Calculated properties

Co₂Ga₃Tm(311) slab (space group Cmcm)
functional: DFT-r2SCAN
vacuum work function: 4.22 eV

Ge₂MgNi₂ (space group I4/mmm)
functional: r2SCAN, with independent particles
film extinction coefficient at 248 nm: 2.10
n_film(248 nm): 1.71

Gd4Te7 (space group P-42m), temperature: 300
functional: Boltzmann equation in r2SCAN
remark: without scattering by electrons or spins; metallic, and in good metals electrons carry most of the heat; the lattice part leaves out scattering by electrons, so may be too high
avg. lattice thermal conductivity (LTC) at 300 K with the r2SCAN meta-GGA: 2.7 W/mK
minimum principal component of κph(300 K) from the BTE at the r²SCAN level: 2.19 W/mK
κL anisotropy (max/min) at 300 K from the r²SCAN phonon BTE: 1.32

Ga2ZrF6 (space group P-3m1)
functional: r2SCAN+rVV10
ΔEf: -2.96 eV per atom

ScInTe2 (space group R-3m), (10-14) surface
functional: DFT-r2SCAN
surface energy per unit area: 0.27 J/m2

O₅RaTi₂ (space group Pnma)
functional: r2SCANh
V/N: 14.1 A^3/atom

LaCrOS2 (space group Pnma)
functional: an independent-particle absorption spectrum (r2SCAN, shifted to HSE06's gap)
remark: by direct transitions alone, 0.48 eV above the indirect gap
photon energy at which the absorption coefficient reaches 1 μm⁻¹: 2.53 eV

pyrochlore La₂O₇Sn₂(111) slab
functional: DFT-r2SCAN
surface energy per unit area: 1.35 J/m2

Cd₂Ge₃O₈ (space group P4₃32)
functional: DFT-r2SCAN
calculated E_gap: 2.51 eV

KSbS2 (space group C2/c)
functional: DFT-r2SCAN
electronic dielectric constant: 5.31

Al₂Ga₂O₉Sb₂ (space group Pbam)
functional: r2SCAN+U
κL along a at 300 K (BTE, r2SCAN+U): 3.68 W/mK
lattice thermal conductivity along the b axis at 300 K (BTE, r2SCAN+U): 4.68 W/mK
c-axis lattice thermal conductivity at 300 K from the Boltzmann transport equation with r2SCAN+U: 6.54 W/mK
r2SCAN+U Boltzmann-transport lattice thermal conductivity κl along the highest-κ direction at 300 K: 6.54 W/mK
mean free path at which the normalized cumulative κph reaches 0.5 at 300 K in r²SCAN+U BTE calculations: 44.8 nm
orientation-averaged κph at 300 K with all elements monoisotopic (Boltzmann transport, r2SCAN with a Hubbard U correction): 5.02 W/mK

As₂SSc₃ (space group Immm)
functional: Meep, on r2SCAN+rVV10
wire-grid polarizer extinction ratio at 193 nm: 24.0 dB
wire-grid polarizer transmittance at 193 nm: 28 %

LaMg₁₂ (space group I4/mmm)
functional: r2SCAN, from the optical spectrum
free-carrier plasma energy: 4.16 eV

K₂O₄Zn₃(110) slab (space group C2/c)
functional: DFT-r2SCAN
surface energy per unit area: 0.49 J/m2

CaEuNbO₆Tb (space group P1̄)
functional: DFT-r2SCAN
compression modulus: 152 GPa

Rb2HgAsI6 (space group Fm-3m), (110) surface
functional: r2SCAN+rVV10
vacuum work function: 4.98 eV

BLi₂Pd₃(211) slab (space group P4₃32)
functional: DFT-r2SCAN
surface energy per unit area: 1.37 J/m2

beta-B₄NiO₇
functional: r2SCAN+U
calculated density: 3.97 g/cm^3
energy above the convex hull of competing phases: 5 meV/atom

GeSiZr (space group Cmcm)
functional: DFT-r2SCAN
ΔEf: -0.65 eV per atom

Fe₅Tc (space group P4/mmm)
functional: DFT-r2SCAN
compression modulus: 185 GPa

Bi₃HgLi₄(111) slab (space group P4/mmm)
functional: r2SCAN+rVV10
surface energy per unit area: 0.53 J/m2

Na6MgBr8 (space group Fm-3m)
functional: DFT-r2SCAN
G-modulus: 12 GPa
elastic modulus: 30 GPa

Dy₅Se₇ (space group C2/m)
functional: DFT-r2SCAN
G-modulus: 35 GPa
elastic modulus: 91 GPa

Br₅CoCs₃ (space group I4/mcm)
functional: r2SCAN+U
compression modulus: 12 GPa